TiBr adsorbed on Al-terminated Al3Ti(110) precovered with 5.7 Al(CH3) per nm², 1.4 nm² cell by rev-vdW-DF2 (remark: the layer rearranges into a lower form than its reference; the search may have missed a lower arrangement of the layer) => minimum adsorbate–surface Ti–Al distance 2.71 Å, r(Ti–Br) within the adsorbate 2.37 Å